PBEsol gives SrAu2As2 (P4/nmm) a unit cell dimension a of 4.528 Å, a unit-cell parameter c of 10.55 Å, a crystallographic density D_x of 9.693 g cm⁻³ and an average nearest-neighbor distance ⟨d_NN⟩ of 2.749 Å.
LAK gives Nb2CN (P-3m1) (+1% biaxial strain in the (0001) plane) a near-Fermi-level density of states (DOS, window half-width ≈ 0.2 eV) of 0.454 states/eV per atom, a strain energy of 4.239 meV per atom and a mean in-plane normal stress in the tension-positive convention of 6.258 GPa.